Computed values

Task: estimate the r2SCAN+rVV10 result for the etch step (*O)SiCl3 + Cl2(g) → *OCl + SiCl4(g) (Cl2 breaking the last Si-O back bond; once the site has reacted with 2 HCl) on α-cristobalite SiO₂(101) slab terminated by 4.9 single Si–OH groups per nm² of surface (computational cell spanning 1.63 nm² in the surface plane) (remark: not checked against measurements).
Answer: pre-reaction adsorption energy (negative = favorable) -0.31 eV, reaction energy from separated reactants to separated products 1.46 eV, reaction energy from separated reactants to adsorbed products 1.09 eV and desorption energy E_des of the volatile product 0.37 eV

Q: What does HSE06 on r2SCAN geometries give for a Zn atom (bonded to 5 O; 2.65 Å from the defect) at interstitial H (charge +1; as a hydroxyl; nearest metals Zn at 2.3 Å, Ga at 2.6 Å, Ga at 2.6 Å, Zn at 2.6 Å and Zn at 2.7 Å) in amorphous Ga-Zn oxide (Ga:Zn = 1:1) (remark: such values missed their lab check; a learned potential made the glass)?
A: The ⁶⁷Zn C_Q is 13.2 MHz.